Simulation summary

Within rVV10, a neutral Zr-site vacancy in Sn₂ZrSe₆ (No. 164) (36-atom cell, from the pure elements) is found to have an E_form of 6.02 eV.

Within HSE06, the (11-20) surface of BeCd4SSe4 (R3m) (8.2 Å film) is found to have a γ_surf of 0.22 J/m².

Within SevenNet-0 (machine-learned potential), a Zr dopant on a Cu site in Al₃Cu₂ (No. 164) (1 in 18) is found to have a substitution energy of 0.11 eV.

Within r2SCAN, a neutral Se-site vacancy in NiMnSe₂O₈ (No. 164) (36-atom cell) (remark: not the ground state; doubtful) is found to have an avg. 1NN radial relaxation around the defect (+ outward, − inward) of -0.067 angstrom and a greatest distance moved by any host atom of 0.681 angstrom.

Within r2SCAN, a (112̄0) thin film of BiZrHfSb (about 10 Å thick, with Pb for the outermost Bi) is found to have a near-Fermi-level density of states (DOS, window half-width ≈ 0.2 eV) of 0.630 states/eV per atom.

ordered Ba₀.₅Ca₁.₅Ag₂SeTeF₂ (No. 107) was studied in HSE06, where its mass density equals 5.847 g/cm3, its avg. NN distance r_NN equals 2.608 angstrom, its unit-cell parameter a equals 5.937 angstrom, its cell length c equals 18.99 angstrom, its mean separation ⟨d⟩ between barium and its 4 closest neighbors equals 2.694 angstrom and its mean separation ⟨d⟩ between calcium and its 4 closest neighbors equals 2.389 angstrom.

Within SOGGA, ordered Mg₀.₂₅Cd₀.₂₅Zn₀.₅Te₀.₃₇₅Se₀.₆₂₅ (No. 6) (remark: doubtful: it includes the strain energy of another functional's geometry) is found to have a mixing enthalpy with respect to R3m MgCdZn₂Te₄ and R3m MgCdZn₂Se₄ of 31.64 meV per atom.

Within LDA, the (010) surface of InGaAlP3 (Cc) (5.9 Å film) is found to have an E_vac − E_CBM of 4.85 eV.

A Li dopant on a Sn site in TiSnAg₂S₄ (No. 31) (1 in 4) was studied in r2SCAN (remark: doubtful: the moment doesn't fit the electron count, so bands are partly filled on this k-mesh), where its net spin magnetisation per cell equals 0.619 Bohr magnetons and its largest atomic spin magnetic moment equals 0.055 Bohr magnetons.

Neutral In on the Al site (next to 4 P) in Al₂In₅P₄Sb₃ (No. 8) (42-atom cell, from the pure elements) was studied in rev-vdW-DF2 (remark: doubtful: it includes the strain energy of another functional's geometry), where its E_form equals 0.44 eV.

Within HSE06+D3(BJ), InSe2 (C2/m) is found to have a calculated electronic band gap of 0.92 eV.

Within HISS, a sheet of Sr2CaI6 is found to have an E_vac − E_CBM of 2.22 eV.

The (100) surface of ScNi2P2 (I4/mmm) (7.4 Å film) was studied in PBEsol, where its γ_surf equals 1.76 J/m².

The (112̄0) face of WTa₂N₃ (No. 187) (7.3 Å film) was studied in r2SCAN, where its near-Fermi-level density of states (DOS, window half-width ≈ 0.2 eV) equals 0.394 states/eV per atom.

The (11-20) surface of B2PSb (R3m) (10.4 Å film) was studied in r2SCAN, where its E_vac − E_CBM equals 4.63 eV.

Within EAM (force field), Al₂Ni₂CoTi (No. 65) (remark: without LO-TO splitting) is found to have an ω_max(Γ) of 314 cm^-1.

ordered InP₀.₂₅As₀.₅Sb₀.₂₅ (No. 121) was studied in PBEsol, where its minimum optical phonon frequency ω_min at the Γ point (imaginary modes negative) equals 46.65 cm^-1.

A neutral Ga-site vacancy (next to 5 Ga) in Ga₆PdBa (No. 123) (32-atom cell) was studied in SOGGA11, where its near-Fermi-level density of states (DOS, window half-width ≈ 0.4 eV) equals 0.378 states/eV per atom.

Within HSE06, a neutral Sr interstitial in SrLaGa2 (P-1) (32-atom cell) is found to have a near-Fermi-level density of states (DOS, window half-width ≈ 0.4 eV) of 0.484 states/eV per atom.

Al₃B₃P₄As₂ (No. 8) was studied in LDA, where its calculated width of the largest electronic gap close to E_F equals 0.501 eV and its calculated HOMO-LUMO energy gap ΔE_HL equals 0.501 eV.

A Cd dopant on an Al site in Al₁₂W (No. 204) (1 in 24) was studied in r2SCAN, where its unit-cell parameter a equals 7.575 angstrom, its average distance from the dopant site to its 11 nearest neighbors equals 2.878 angstrom and its relative variation of the volume per atom equals 1.444 %.

Within TM, RuAl3 (P42/mnm) is found to have an atomic volume of 17.1 Å^3/atom.

Within LDA, a neutral Sn-on-Te antisite (site 7 of 8) in Sn2BiSb3Te8 (Cm) (42-atom cell) is found to have a calculated width of the largest electronic gap close to E_F of 0.256 eV and a calculated HOMO-LUMO energy gap ΔE_HL of 0.000 eV.

Within r2SCAN+SOC, neutral vanadium on the Nb site in VNbC (No. 12) (36-atom cell) is found to have a near-Fermi-level density of states (DOS, window half-width ≈ 0.4 eV) of 0.539 states/eV per atom.